- Sr4Ca4SiGe3 (No. 107): HSE03 (remark: doubtful: it includes the strain energy of another functional's geometry) ΔH_mix relative to SrCaGe (P4/nmm) and SrCaSi (P4/nmm) 0.016 meV atom⁻¹